SnGe4C in I-4m2, +0.75% biaxial strain parallel to (001) by HSE06 (remark: doubtful: the average over energy may be far from the value at the Fermi level itself, and can even change the other way) -> density of states within about 0.2 eV of the Fermi level 0.074 states/eV per atom
Ca4PtPd in C2/m by HISS -> theoretical band gap 0.00 eV